Calculated properties

Crystal & System & Method & Remark & Result \\
\hline
OH-terminated amorphous HfO$_{2}$ (6.7 OH nm⁻²) & bis(2,4-dimethylpentadienyl)ruthenium adsorbed, lateral cell area: 1.19 nm² & transition-state theory on HSE06-D3(BJ)//r2SCAN+rVV10 & not checked against measurements; one patch of a glass that a learned potential made & molecular desorption activation energy from the local Arrhenius slope at 250 °C 1.60 eV; log10 of the rate constant for non-dissociative desorption in s⁻¹ at 150 °C -1.2; log10 of the rate constant for non-dissociative desorption in s⁻¹ at 250 °C 2.4; log10 of the rate constant for non-dissociative desorption in s⁻¹ at 350 °C 4.9; log10 of the rate constant for non-dissociative desorption in s⁻¹ at 450 °C 6.7 \\
OH-terminated amorphous SiO$_{2}$ (4.1 OH nm⁻²) & HfCl4 adsorbed on a full inhibitor layer of CF3COOH (bound by CF3COOH + OH* → C2O2F3* + H2O; 3.4 per nm²), lateral cell area: 1.45 nm² & transition-state theory on optB88-vdW//r2SCAN+rVV10 & not checked against measurements; one patch of a glass that a learned potential made; the slab has a lower form; with estimated vibrations & molecular desorption activation energy from the local Arrhenius slope at 250 °C 0.74 eV; log10 of the rate constant for non-dissociative desorption in s⁻¹ at 150 °C 9.1; log10 of the rate constant for non-dissociative desorption in s⁻¹ at 250 °C 10.8; log10 of the rate constant for non-dissociative desorption in s⁻¹ at 350 °C 11.9 \\
NH$_{2}$/NH-terminated amorphous Si$_{3}$N$_{4}$ (4.3 NH$_{2}$/nm², 4.3 NH/nm²) & SiHCl3 adsorbed, lateral cell area: 1.16 nm² & transition-state theory on HSE06-D3(BJ)//r2SCAN+rVV10 & not checked against measurements; includes a surface proton's move; one patch of a glass that a learned potential made; the slab has a lower form & molecular desorption activation energy from the local Arrhenius slope at 250 °C 1.03 eV; log10 of the rate constant for non-dissociative desorption in s⁻¹ at 150 °C 5.7; log10 of the rate constant for non-dissociative desorption in s⁻¹ at 250 °C 8.1; log10 of the rate constant for non-dissociative desorption in s⁻¹ at 350 °C 9.7; log10 of the rate constant for non-dissociative desorption in s⁻¹ at 450 °C 10.8 \\
bare Mo(110) & trimethylgallium adsorbed, 1.12 nm² cell & transition-state theory on rev-vdW-DF2//r2SCAN+rVV10 & this method missed its lab check on desorption; a lower, reacted state exists & molecular desorption activation energy from the local Arrhenius slope at 250 °C 1.64 eV; log10 of the rate constant for non-dissociative desorption in s⁻¹ at 150 °C -0.3; log10 of the rate constant for non-dissociative desorption in s⁻¹ at 250 °C 3.5; log10 of the rate constant for non-dissociative desorption in s⁻¹ at 350 °C 6.0; log10 of the rate constant for non-dissociative desorption in s⁻¹ at 450 °C 7.8 \\
pristine Ru(10-10) & MoO2Cl2 adsorbed, lateral cell area: 0.92 nm² & transition-state theory on r2SCAN+rVV10 & r2SCAN+rVV10's magnetism here may be an artefact & molecular desorption activation energy from the local Arrhenius slope at 250 °C 4.71 eV; log10 of the prefactor of molecular desorption in s⁻¹ at 250 °C 18.0; log10 of the rate constant for non-dissociative desorption in s⁻¹ at 150 °C -38.2; log10 of the rate constant for non-dissociative desorption in s⁻¹ at 250 °C -27.4; log10 of the rate constant for non-dissociative desorption in s⁻¹ at 350 °C -20.2; log10 of the rate constant for non-dissociative desorption in s⁻¹ at 450 °C -14.9 \\
clean (100) surface of TiN & MoO2Cl2 adsorbed on a full inhibitor layer of benzenethiol (bound by PhSH → C6H5S* + ½ H2; 2.8 per nm²), less one molecule per cell,, lateral cell area: 1.78 nm² & transition-state theory on optB88-vdW//r2SCAN+rVV10 & not checked against measurements; its electronic state is in doubt; with estimated vibrations & molecular desorption activation energy from the local Arrhenius slope at 400 °C 3.65 eV; log10 of the rate constant for non-dissociative desorption in s⁻¹ at 250 °C -16.0; log10 of the rate constant for non-dissociative desorption in s⁻¹ at 400 °C -8.2; log10 of the rate constant for non-dissociative desorption in s⁻¹ at 550 °C -3.2 \\
pristine W(110) & MoOF4 adsorbed on a full inhibitor layer of acetylacetone (enol) (bound by Hacac → C5H7O2* + ½ H2; 2.7 per nm²), less one molecule per cell,, lateral cell area: 1.48 nm² & transition-state theory on optB88-vdW//r2SCAN+rVV10 & not checked against measurements; its electronic state is in doubt; with estimated vibrations & molecular desorption activation energy from the local Arrhenius slope at 400 °C 4.02 eV; log10 of the rate constant for non-dissociative desorption in s⁻¹ at 250 °C -20.3; log10 of the rate constant for non-dissociative desorption in s⁻¹ at 400 °C -11.6; log10 of the rate constant for non-dissociative desorption in s⁻¹ at 550 °C -6.1 \\
OH-terminated amorphous Al$_{2}$O$_{3}$ (7.2 OH nm⁻²) & trimethylaluminium adsorbed on a full inhibitor layer of (dimethylamino)trimethylsilane (bound by SiMe3(NMe2) + H* → SiC3H9* + C2H7N; 2.7 per nm²), less one molecule per cell,, lateral cell area: 1.11 nm² & transition-state theory on HSE06-D3(BJ)//r2SCAN+rVV10 & not checked against measurements; one patch of a glass that a learned potential made; the slab has a lower form; with estimated vibrations & molecular desorption activation energy from the local Arrhenius slope at 250 °C 1.80 eV; log10 of the rate constant for non-dissociative desorption in s⁻¹ at 150 °C -2.5; log10 of the rate constant for non-dissociative desorption in s⁻¹ at 250 °C 1.6; log10 of the rate constant for non-dissociative desorption in s⁻¹ at 350 °C 4.4 \\
pristine Co(0001) & MoCl5 adsorbed on a full inhibitor layer of 3-hexyne (bound by hexyne → C6H9* + ½ H2; 3.4 per nm²), less one molecule per cell,, lateral cell area: 1.47 nm² & transition-state theory on rev-vdW-DF2//r2SCAN+rVV10 & not checked against measurements; with estimated vibrations & molecular desorption activation energy from the local Arrhenius slope at 400 °C 2.22 eV; log10 of the rate constant for non-dissociative desorption in s⁻¹ at 250 °C -3.5; log10 of the rate constant for non-dissociative desorption in s⁻¹ at 400 °C 1.3; log10 of the rate constant for non-dissociative desorption in s⁻¹ at 550 °C 4.3 \\